{"compound": "AsIr₃La₆", "space_group": "P2₁/m", "method": "r2SCAN", "number of 5d electrons per lanthanum atom in filled states": 2.1, "occupied La 5d band center relative to the Fermi level [eV]": -2.36, "number of 4f electrons per lanthanum atom in filled states": 0.2, "occupied La 4f band center relative to the Fermi level [eV]": -2.25, "number of 5d electrons per iridium atom in filled states": 8.0, "occupied Ir 5d band center relative to the Fermi level [eV]": -2.71}
{"compound": "Co₄Se₈Sn", "space_group": "F-43m", "method": "r2SCAN", "calculated electronic band gap [eV]": 0.51}